First-principles data

Crystal, Case, Method, Remark, Result
amorphous InZnO_x (In/Zn = 1/5), "O atom (bonded to 2 In and 1 Zn at 1.94 to 2.17 Å), no defects, quench #5", LAK on r2SCAN geometries, such values missed their lab check; a learned potential made the glass, ¹⁷O quadrupole coupling C_Q (eQV_zz/h) 3.53 MHz
amorphous In-Ga oxide (In:Ga = 2:1), "O atom (bonded to 3 In and 1 Ga; 2.68 Å from the defect) at interstitial H (charge -1; as H on metal; nearest metals In at 1.8 Å, In at 1.8 Å, Ga at 3.0 Å, Ga at 3.1 Å and In at 3.3 Å)", LAK on r2SCAN geometries, such values missed their lab check; a learned potential made the glass; usually not the lowest form at this charge, ¹⁷O quadrupole coupling C_Q (eQV_zz/h) -2.32 MHz
a-InGaZnO4 at a low density of 5.53 g/cm³, "O atom (bonded to 3 In and 1 Zn; 3.80 Å from the defect) at an O vacancy with one H 2.5 Å away (charge -1; as H on metal; the missing O was bonded to 4 In; the metals nearest to the vacant site are In at 1.9 Å, In at 2.0 Å, In at 2.5 Å, In at 2.7 Å and Ga at 3.6 Å)", DFT (r2SCAN), "such values missed their lab check; a learned potential made the glass; metals trap two of the electrons, and in HSE06 such forms are almost never as stable as charge +1; includes a lasting rearrangement of the glass", ¹⁷O quadrupole coupling C_Q (eQV_zz/h) -1.38 MHz; EFG asymmetry parameter η 0.74
amorphous GaZnO_x (Ga/Zn = 2/1), "O atom (bonded to 2 Ga and 1 Zn; 3.43 Å from the defect) at an O vacancy with two H 3.4 and 5.8 Å away (charge +2; as one H on metal and a hydroxyl; the missing O was bonded to 2 Ga and 1 Zn; the metals nearest to the vacant site are Ga at 1.7 Å, Ga at 2.0 Å, Zn at 2.2 Å, Ga at 3.3 Å and Zn at 3.4 Å)", DFT (r2SCAN), such values missed their lab check; a learned potential made the glass; includes a lasting rearrangement of the glass, ¹⁷O quadrupole coupling C_Q (eQV_zz/h) 5.60 MHz; EFG asymmetry parameter η 0.44
amorphous InZnO_x (In/Zn = 1/1), "O atom (bonded to 3 In and 1 Zn; to 2 In and 1 Zn without the defect; 3.22 Å from the defect) at interstitial H (charge -1; as H on metal; nearest metals Zn at 1.7 Å, Zn at 1.8 Å, Zn at 2.8 Å, Zn at 3.1 Å and In at 3.5 Å)", DFT (r2SCAN), such values missed their lab check; a learned potential made the glass; usually not the lowest form at this charge, ¹⁷O quadrupole coupling C_Q (eQV_zz/h) 2.99 MHz; EFG asymmetry parameter η 0.26
amorphous In-Zn oxide (In:Zn = 1:3), "O atom (bonded to 1 In and 3 Zn; 3.20 Å from the defect) at an O vacancy (charge 0; the missing O was bonded to 1 In and 3 Zn; nearest metals Zn at 1.8 Å, Zn at 1.9 Å, In at 2.2 Å, Zn at 2.8 Å and Zn at 3.4 Å)", HSE06 on r2SCAN geometries, such values missed their lab check; a learned potential made the glass, ¹⁷O quadrupole coupling C_Q (eQV_zz/h) 3.32 MHz
amorphous In-Ga-Zn oxide (In:Ga:Zn = 3:1:1), "O atom (bonded to 2 In and 2 Zn; 2.84 Å from the defect) at an O vacancy holding one H (charge +1; as H on metal; the missing O was bonded to 2 In and 2 Zn; nearest metals Zn at 1.7 Å, Zn at 1.8 Å, In at 2.5 Å, In at 2.7 Å and Zn at 3.6 Å)", DFT (r2SCAN), such values missed their lab check; a learned potential made the glass, ¹⁷O quadrupole coupling C_Q (eQV_zz/h) 3.04 MHz; EFG asymmetry parameter η 0.79
amorphous GaZnO_x (Ga/Zn = 1/5), "O atom (bonded to 4 Zn; 3.40 Å from the defect) at interstitial H (charge +1; as a hydroxyl; nearest metals Zn at 2.4 Å, Zn at 2.6 Å, Zn at 3.1 Å, Ga at 3.1 Å and Zn at 3.1 Å)", LAK on r2SCAN geometries, such values missed their lab check; a learned potential made the glass, ¹⁷O quadrupole coupling C_Q (eQV_zz/h) 1.29 MHz
amorphous InGaO_x (In/Ga = 1/5), "O atom (bonded to 1 In and 2 Ga; 2.90 Å from the defect) at an O vacancy (charge 0; the missing O was bonded to 1 In and 2 Ga; nearest metals Ga at 1.5 Å, In at 1.8 Å, Ga at 2.3 Å, Ga at 3.2 Å and Ga at 3.4 Å)", HSE06 on r2SCAN geometries, such values missed their lab check; a learned potential made the glass, ¹⁷O quadrupole coupling C_Q (eQV_zz/h) 5.22 MHz
amorphous indium gallium zinc oxide with an atomic ratio of In:Ga:Zn = 3:2:1, "O atom (bonded to 4 In; 3.00 Å from the defect) at an O vacancy (charge +2; the missing O was bonded to 3 In and 1 Ga; nearest metals In at 2.3 Å, In at 2.4 Å, Ga at 2.4 Å, In at 2.5 Å and Ga at 3.7 Å)", LAK on r2SCAN geometries, such values missed their lab check; a learned potential made the glass, ¹⁷O quadrupole coupling C_Q (eQV_zz/h) -2.44 MHz
amorphous indium gallium zinc oxide with an atomic ratio of In:Ga:Zn = 1:2:1, "O atom (bonded to 1 In and 2 Ga; 3.62 Å from the defect) at an O vacancy (charge +2; the missing O was bonded to 1 In, 1 Ga and 1 Zn; nearest metals Zn at 2.4 Å, Ga at 2.8 Å, In at 2.9 Å, Ga at 3.1 Å and Ga at 3.2 Å)", LAK on r2SCAN geometries, such values missed their lab check; a learned potential made the glass, ¹⁷O quadrupole coupling C_Q (eQV_zz/h) 4.73 MHz
amorphous Ga-Zn oxide (Ga:Zn = 5:1), "O atom (bonded to 3 Ga; 3.21 Å from the defect) at an O vacancy (charge +2; the missing O was bonded to 3 Ga; nearest metals Ga at 1.7 Å, Ga at 2.4 Å, Ga at 2.7 Å, Ga at 2.9 Å and Ga at 3.2 Å)", LAK on r2SCAN geometries, such values missed their lab check; a learned potential made the glass, ¹⁷O quadrupole coupling C_Q (eQV_zz/h) 4.61 MHz